Computed values

According to r2SCAN, Sn2MgSrSe4 (space group Cmmm, No. 65) (+3% biaxial (100) strain at constant perpendicular cell length) has an optical reflectivity at a wavelength of 589 nm of 47.30 %, a 589 nm refractive index of 4.012, an extinction coefficient k at 589 nm of 2.310, a 193 nm refractive index of 1.473 and an extinction coefficient k at 193 nm of 1.703. According to r²SCAN+rVV10, MgCdSe2 (space group Pmmn, No. 59) has an optical reflectivity at a wavelength of 589 nm of 25.10 %, a 589 nm refractive index of 2.941, a 193 nm refractive index of 1.879 and an extinction coefficient k at 193 nm of 1.734. According to PBEsol, In5RhLu (space group P4/mmm, No. 123) (lattice parameters set to ScRhIn5 values) has an optical reflectivity at a wavelength of 589 nm of 58.41 %, a 589 nm refractive index of 3.229, an extinction coefficient k at 589 nm of 3.630, a 193 nm refractive index of 1.079 and an extinction coefficient k at 193 nm of 2.343. At the MVS level, Al3Nb (space group Pm-3m, No. 221) shows an optical reflectivity at a wavelength of 589 nm of 60.11 %, a 589 nm refractive index of 1.330, an extinction coefficient k at 589 nm of 2.812, a 193 nm refractive index of 2.429 and an extinction coefficient k at 193 nm of 2.748. At the PBEsol level, IrCa2O4 (space group I4/mmm, No. 139) shows an optical reflectivity at a wavelength of 589 nm of 12.33 %, a 589 nm refractive index of 2.054, an extinction coefficient k at 589 nm of 0.210, a 193 nm refractive index of 2.942 and an extinction coefficient k at 193 nm of 1.617. According to G0W0+BSE, orthorhombic perovskite TiCdO3 (space group Pnma, No. 62) has an optical reflectivity at a wavelength of 589 nm of 20.21 % and a 589 nm refractive index of 2.634. At the PBEsol level, Al4ZrTa (space group F-43m, No. 216) (lattice parameters set to HfZrAl4 values) shows an optical reflectivity at a wavelength of 589 nm of 53.66 %, a 589 nm refractive index of 4.042, an extinction coefficient k at 589 nm of 3.078, a 193 nm refractive index of 1.284 and an extinction coefficient k at 193 nm of 2.787. According to r2SCAN, Pt3Pd3Rh2 (space group C222, No. 21) has an optical reflectivity at a wavelength of 589 nm of 79.42 %, a 589 nm refractive index of 1.948, an extinction coefficient k at 589 nm of 5.401, a 193 nm refractive index of 0.973 and an extinction coefficient k at 193 nm of 1.636. At the r2SCAN level, GeTe (space group Pm-3m) shows an optical reflectivity at a wavelength of 589 nm of 70.42 %, a 589 nm refractive index of 3.421, an extinction coefficient k at 589 nm of 5.168, a 193 nm refractive index of 0.839 and an extinction coefficient k at 193 nm of 2.232. Measurements on GeTe (R3m) find a refractive index of 6. According to PBEsol, SnZnAu2S4 (space group I-42m, No. 121) has an optical reflectivity at a wavelength of 589 nm of 25.44 %, a 589 nm refractive index of 2.874, an extinction coefficient k at 589 nm of 0.641, a 193 nm refractive index of 2.165 and an extinction coefficient k at 193 nm of 1.736. According to PBEsol, Pb2FeLiO6 (space group I4/m, No. 87) has an optical reflectivity at a wavelength of 589 nm of 36.05 %, a 589 nm refractive index of 2.237, an extinction coefficient k at 589 nm of 1.874, a 193 nm refractive index of 1.601 and an extinction coefficient k at 193 nm of 1.612. At the LDA level, AlCuIrZr (space group F-43m, No. 216) shows an optical reflectivity at a wavelength of 589 nm of 49.51 %, a 589 nm refractive index of 4.091, an extinction coefficient k at 589 nm of 2.548, a 193 nm refractive index of 1.706 and an extinction coefficient k at 193 nm of 2.605. At the PBEsol level, Rb2GeBr3Cl2I (space group P1) shows an optical reflectivity at a wavelength of 589 nm of 12.87 %, a 589 nm refractive index of 1.964, a 193 nm refractive index of 2.276 and an extinction coefficient k at 193 nm of 0.958. At the PBEsol level, PbRhS (space group P21/c, No. 14) shows an optical reflectivity at a wavelength of 589 nm of 54.19 %, a 589 nm refractive index of 4.135, an extinction coefficient k at 589 nm of 3.120, a 193 nm refractive index of 1.422 and an extinction coefficient k at 193 nm of 1.813. At the PBEsol level, B11 TiAu (space group P4/nmm) (+1.5% biaxial strain in the (110) plane) shows an optical reflectivity at a wavelength of 589 nm of 58.18 %, a 589 nm refractive index of 3.353, an extinction coefficient k at 589 nm of 3.623, a 193 nm refractive index of 1.327 and an extinction coefficient k at 193 nm of 2.211. According to r2SCAN, AlAs2GaN4 (space group I-4, No. 82) (lattice parameters set to AlIn2GaN4 values) has an optical reflectivity at a wavelength of 589 nm of 31.43 %, a 589 nm refractive index of 2.599, an extinction coefficient k at 589 nm of 1.487, a 193 nm refractive index of 2.106 and an extinction coefficient k at 193 nm of 2.036. At the r2SCAN level, InTe (space group Fm-3m) (-2% uniaxial strain along [110]) shows an optical reflectivity at a wavelength of 589 nm of 43.38 %, a 589 nm refractive index of 4.308, an extinction coefficient k at 589 nm of 1.503, a 193 nm refractive index of 1.250 and an extinction coefficient k at 193 nm of 1.469. According to MN12-L, Au5W (space group P-62m, No. 189) has an optical reflectivity at a wavelength of 589 nm of 50.02 %, a 589 nm refractive index of 3.625, an extinction coefficient k at 589 nm of 2.760, a 193 nm refractive index of 1.380 and an extinction coefficient k at 193 nm of 2.044. At the r²SCAN+rVV10 level, PtSnTiSe6 (space group P3m1, No. 156) (+2% axial strain in the [1-100] direction) shows an optical reflectivity at a wavelength of 589 nm of 44.57 %, a 589 nm refractive index of 3.795, an extinction coefficient k at 589 nm of 2.096, a 193 nm refractive index of 2.245 and an extinction coefficient k at 193 nm of 2.047. At the TASK level, TiCaSe3 (space group Pm-3m, No. 221) shows an optical reflectivity at a wavelength of 589 nm of 57.81 %, a 589 nm refractive index of 3.340, an extinction coefficient k at 589 nm of 3.582, a 193 nm refractive index of 1.276 and an extinction coefficient k at 193 nm of 0.924. According to r²SCAN+D3(BJ), HfTa2S2Se4 (space group P3m1, No. 156) has an optical reflectivity at a wavelength of 589 nm of 25.77 %, a 589 nm refractive index of 2.918, an extinction coefficient k at 589 nm of 0.611, a 193 nm refractive index of 2.216 and an extinction coefficient k at 193 nm of 1.981. At the PBEsol level, BaSrCo4P8 (space group P4/mmm) (+2% biaxial strain in the (001) plane) shows an optical reflectivity at a wavelength of 589 nm of 43.47 %, a 589 nm refractive index of 2.977, an extinction coefficient k at 589 nm of 2.291, a 193 nm refractive index of 2.079 and an extinction coefficient k at 193 nm of 1.898. At the r2SCAN level, MnSc2C2 (space group C2/m, No. 12) (remark: doubtful: two programs disagree under PBEsol) shows an optical reflectivity at a wavelength of 589 nm of 38.31 % and an extinction coefficient k at 589 nm of 1.924. According to r2SCAN, LuY4P5 (space group I4/m, No. 87) (+3% biaxial (001) strain at constant perpendicular cell length) has an optical reflectivity at a wavelength of 589 nm of 36.76 %, a 589 nm refractive index of 3.424, an extinction coefficient k at 589 nm of 1.444, a 193 nm refractive index of 1.806 and an extinction coefficient k at 193 nm of 2.179.